When a Sb atom (in C8H23OSb2Si2; bonded to 2 Si and Sb) of the adsorbed product of the step O-Sb(OEt)2* + Sb(SiMe3)3 → O-Sb(OEt)(Sb(SiMe3)2)* + SiMe3(OEt) (earlier: Sb(OEt)3 binds at O-H and loses OEt as EtOH) on α-cristobalite SiO2(101) with 4.9 Q³ silanols/nm² (coverage 0.61 per nm²) is calculated with r²SCAN ΔSCF on r²SCAN+rVV10 geometries (remark: its lab check passed, but had no case like this; its calibration, in a metal, may not carry over; the product may have lower forms; less sure, as electrons probably drifted into a level that the hole pulls down), the core-level Sb 3d5/2 binding energy (from the vacuum level of the adsorbate-free surface, calibrated to one measured line) is 533.41 eV.